Task: estimate the DFT-r2SCAN result for the Cs-Ba-Sn compound CsBaSn4 [F-43m].
Answer: width of the spectral range with hyperbolic behavior 0.00 eV, C*ab 16, lightness index L* 83, a* (redness/greenness) 1, b* 16 and minimum plasma frequency over polarization directions 5.82 eV

Task: estimate the DFT-r2SCAN result for lithium copper cobalt oxide (Li3Cu4CoO8) [C2/m].
Answer: width of the spectral range with hyperbolic behavior 0.00 eV, C*ab 10, lightness index L* 63, a* (redness/greenness) -2, b* 9 and minimum plasma frequency over polarization directions 1.02 eV

Q: What does DFT-r2SCAN give for the Mg-In-Sn compound MgIn2Sn2 [C2/m]?
A: The width of the spectral range with hyperbolic behavior is 0.00 eV, the C*ab is 1, the lightness index L* is 94, the a* (redness/greenness) is 0.00, the b* is -1 and the minimum plasma frequency over polarization directions is 7.52 eV.

Task: estimate the DFT-r2SCAN result for Zr5CdP4 [P-3m1].
Answer: width of the spectral range with hyperbolic behavior 0.00 eV, C*ab 9, lightness index L* 79, a* (redness/greenness) 0.00, b* 9 and minimum plasma frequency over polarization directions 1.67 eV